| Compound | Space group | Functional | me* [m₀] |
|---|---|---|---|
| Mg2Pb3SSe4 | R3m | r2SCAN | 0.77 |